First-principles data

compound & system & functional & remark & result \\
\hline
an extra B atom in amorphous Ta2N & in one cell, at the most stable site, with nearby atoms Ta 2.30, Ta 2.33, Ta 2.40, Ta 2.42, Ta 2.43, Ta 2.44, Ta 2.56, Ta 2.62 Å away, without zero-point energy & PBEsol on rescaled r²SCAN geometries & not checked against measurements; a site's energy may be too low, if the glass itself settled; a most stable site has a host atom moved to another place, and a lower one may have been missed; a learned potential made the glass & heat of solution per atom at the most favorable site, relative to α-rhombohedral B -1.88 eV \\
additional Cl atom in a-Ta$_{75}$Si$_{25}$ & in one cell, at the most stable site, with nearby atoms Ta 2.35, Ta 2.38, Ta 2.38, Ta 2.40, Ta 2.47, Ta 2.48 Å away, without zero-point energy & PBEsol on rescaled r²SCAN geometries & not checked against measurements; the glass itself settled at a site, which makes this unsure; a most stable site has a host atom moved to another place, and a lower one may have been missed; a learned potential made the glass & solution energy per atom at the energetically most favourable site, relative to Cl$_{2}$(g) 0.17 eV \\
additional Cl atom in a-W$_{4}$N & mean over cells, without zero-point energy & PBEsol on rescaled r²SCAN geometries & not checked against measurements; a most stable site has a host atom moved to another place, and a lower one may have been missed; a learned potential made the glass & solution energy per atom at the energetically most favourable site, relative to Cl$_{2}$(g) 0.46 eV \\
additional He atom in a-Ru$_{50}$Ta$_{50}$ & mean over cells, without zero-point energy & RPBE on rescaled r²SCAN geometries & not checked against measurements; a site's energy may be too low, if the glass itself settled; a learned potential made the glass & lowest solution energy per atom vs. He gas 2.78 eV \\